Crystal, Space group, System, Theory, Remark, Result
Zn3Ta2O8, C2/c, "B substituting for Zn (site 2 of 2), 1 in 6", GGA-PBEsol, -, net spin magnetisation per cell 0.937 μ_B; highest spin moment of any atom 0.210 μ_B
Ag4TiSe4, I-42m, "vanadium-on-Ti substitution, 1 in every 4 substituted", r²SCAN, -, net spin magnetisation per cell 1 μ_B; highest spin moment of any atom 1.188 μ_B
Rb3NbSe3Te, R3m, "neutral Nb interstitial, 32-atom cell", r²SCAN, -, net spin magnetisation per cell 1 μ_B; highest spin moment of any atom 0.985 μ_B
AlB4N5, I-4, "point defect V(N)^{×} (3-fold site), 30-atom host supercell", r²SCAN, -, net spin magnetisation per cell 1 μ_B; highest spin moment of any atom 0.243 μ_B
chalcopyrite ZnSnAs2, -, "rhenium replacing tin, sublattice concentration 1/8", GGA-PBEsol, -, net spin magnetisation per cell 1 μ_B; highest spin moment of any atom 0.423 μ_B
CrAu12In3, P4/mmm, "point defect V(Au)^{×} (site 4 of 5), 32-atom host supercell", HSE06, -, net spin magnetisation per cell 9.08 μ_B; highest spin moment of any atom 4.157 μ_B
RbTe, P-62m, "point defect V(Rb)^{×} (site 1 of 2), 36-atom host supercell", HSE06, doubtful, net spin magnetisation per cell 1 μ_B
MgBi2O6, P4_2/mnm, "point defect Pb(Bi), 6.25% Pb substitution", B1WC, doubtful, net spin magnetisation per cell 0.996 μ_B